Calculations on La<sub>2</sub>ZnTiO<sub>6</sub> (lanthanum zinc titanate) (R-3) (-1% biaxial strain in the (0001) plane) with DFT (PBEsol) yield an energy relative to the unstrained structure of 2.776 meV per atom and a ⟨σ<sub>∥</sub>⟩ (tension positive) of -3.437 GPa.

Calculations on ordered W<sub>0.25</sub>Mo<sub>0.75</sub>S<sub>2</sub> (P-6m2) (-2.4% biaxial strain in the (0001) plane) with DFT (LDA) (remark: doubtful: it includes the strain energy of another functional's geometry) yield an energy relative to the unstrained structure of -24.23 meV per atom.

With SevenNet-l3i5 (machine-learned potential), we obtain for TaNbW5Mo (R3m) (+1.6% biaxial strain in the (0001) plane) an energy relative to the unstrained structure of 8.415 meV per atom and a ⟨σ<sub>∥</sub>⟩ (tension positive) of 5.058 GPa.

Calculations on SnWO<sub>5</sub> (Pmc2<sub>1</sub>) (-2% uniaxial strain along [001]) with DFT (PBEsol) yield an energy relative to the unstrained structure of 0.655 meV per atom and a uniaxial stress (+ tensile, − compressive) of -0.669 GPa.

With PET-OMat-S (machine-learned potential), we obtain for Cs<sub>2</sub>PbSnI<sub>6</sub> (P4/m) (-1.2% biaxial strain in the (001) plane) an energy relative to the unstrained structure of 1.241 meV per atom and a ⟨σ<sub>∥</sub>⟩ (tension positive) of -0.346 GPa.

Calculations on 2H-SiC (P63mc) (+3.38% shear strain between [0001] and [1-100]) with SCAN yield an energy relative to the unstrained structure of 6.100 meV per atom and a τ of 5.575 GPa.

With PET-OMat-S (machine-learned potential), we obtain for Cd<sub>2</sub>HgZnSe<sub>4</sub> (Cm) (-2% biaxial strain in the (001) plane) an energy relative to the unstrained structure of 4.367 meV per atom and a ⟨σ<sub>∥</sub>⟩ (tension positive) of -1.246 GPa.

With DFT (PBEsol), we obtain for WS<sub>3</sub> (tungsten trisulphide) (Pm-3m) (+2.4% biaxial strain in the (111) plane) (remark: doubtful) an energy relative to the unstrained structure of 9.396 meV per atom.

Calculations on ordered W<sub>0.5</sub>Mo<sub>0.5</sub> (Cmmm) (-2% biaxial strain in the (010) plane) with PET-OMat-S (machine-learned potential) yield an energy relative to the unstrained structure of 19.62 meV per atom and a ⟨σ<sub>∥</sub>⟩ (tension positive) of -10.23 GPa.

Calculations on bromellite (beryllia) (+3.6% biaxial strain in the (0001) plane) with Tersoff (force field) yield an energy relative to the unstrained structure of 30.49 meV per atom and a ⟨σ<sub>∥</sub>⟩ (tension positive) of 17.16 GPa.

With PET-OMat-S (machine-learned potential), we obtain for MnCoPtNi<sub>5</sub> (Pmmm) (-0.5% biaxial strain in the (001) plane) an energy relative to the unstrained structure of 0.652 meV per atom and a ⟨σ<sub>∥</sub>⟩ (tension positive) of -1.773 GPa.

With DFT (PBEsol), we obtain for Ruddlesden–Popper Ba<sub>3</sub>Zr<sub>2</sub>O<sub>7</sub> (+4.5% shear strain between [110] and [001]) an energy relative to the unstrained structure of 5.541 meV per atom and a τ of 2.486 GPa.